Simulation summary

orthorhombic Cd2SnO4 was studied in HSE06 hybrid DFT, where its computed smallest direct gap equals 2.14 eV.